Simulation summary

| Formula | Symmetry | Functional | Bulk modulus at 300 K (Reuss average, r2SCAN+U) [GPa] |
|---|---|---|---|
| Ni3MnO4 | Cmmm | r²SCAN+U, Reuss's bound at 300 K | 188.4 |